crystal, symmetry, system, expt., functional, remark, result
rhombohedral CdPbTe2, No. 160, -, -, PET-OMat-S+D3(BJ) (machine-learned potential), -, B_0 17 GPa
Bi2InSbTe6, Cm, -, -, PBE+D3(BJ), -, formation enthalpy -0.2 eV per atom
tetragonal magnesium fluoride(101) slab, -, 5.2 Å slab, bulk MgF2 (P42/mnm): band gap = 12.0 eV, HSE06@PBE, -, computed electronic band gap 8.3 eV
trigonal HfSSe, No. 156, "2D slab, 1L", -, PBE, -, EA 5.0 eV
cubic Ga2Au, No. 225, "Hg_Ga, on 1 of 16 sublattice sites", -, r2SCAN, -, density of electronic states g(E) within roughly 0.4 eV on either side of the Fermi level 0.294 states/eV per atom
monoclinic SnZrSe4, No. 10, "In_Sn, biaxially strained by -3% in (100) (hexagonal {0001}), doped at 1 in 4", -, PBE+D3(BJ), -, substitution energy E_sub 0.2 eV
trigonal Si3CGe2, No. 156, "neutral v_C, 24-atom simulation cell, with respect to the elemental phases", -, PBEsol, doubtful, E_form -1.4 eV
trigonal Al2NP(11-20) slab, No. 156, 5.2 Å slab, -, PET-OMat-S (machine-learned potential), -, surface energy γ 0.7 J m⁻²